First-principles data

* In2PbGeI4Br2 (space group Cm): DFT (r2SCAN) theoretical density 4.973 g/cm³, ⟨d_NN⟩ 2.999 angstrom, a 15.11 angstrom, b 4.471 angstrom, cell parameter along the c axis 11.99 angstrom, angle between the a and c axes of the conventional cell 104.1 deg